Calculated properties

| Formula | Space group | Method | Result |
|---|---|---|---|
| CuAuGa2Te4 | I-4, #82 | r²SCAN+rVV10 | copper 3d occupation number per atom 9.8; normalized first moment of the occupied Cu 3d projected density of states about the VBM -2.43 eV; gold 5d occupation number per atom 9.8; normalized first moment of the occupied Au 5d projected density of states about the VBM -4.06 eV; gallium 4s occupation number per atom 1.2; normalized first moment of the occupied Ga 4s projected density of states about the VBM -7.50 eV |
| LiNpBr4 | Imma, #74 | r²SCAN+rVV10 shifted to the HSE06 gap | long-wavelength index of refraction 1.84; optical dielectric constant 3.37; refractive index at a wavelength of 589 nm 1.88; long-wavelength birefringence 0.078; 589 nm birefringence 0.095; Abbe number V_d 28 |
| PdBrCl | P21/c, #14 | HSE06 hybrid DFT | theoretical smallest direct gap 2.34 eV; theoretical E_g (with SOC) 2.23 eV |
| SrLa2Zn | P4/mmm, #123 | r2SCAN meta-GGA | volume per atom 37 Å³/atom |
| V6MnIn | Pm-3, #200 | r2SCAN meta-GGA | volume dependence of the magnetic moment, ∂ln m/∂ln V 2.22; hydrostatic bulk modulus 156 GPa |
| Y2MnIr3Si4 | P-4m2, #115 | r2SCAN meta-GGA | elastic modulus c11 213 GPa; elastic modulus c12 126 GPa; elastic modulus c13 135 GPa; elastic modulus c33 245 GPa; elastic modulus c44 70.5 GPa; elastic modulus c66 46.8 GPa |
| (H5O2)2(SO4) | P-421c, #114 | r²SCAN+rVV10 | CBM effective mass 0.54 m_0 |
| lanthanum oxysulfate | C2/c, #15 | r2SCAN meta-GGA | nearest-neighbour S–O distance 1.47 angstrom; nearest-neighbour La–O distance 2.38 angstrom |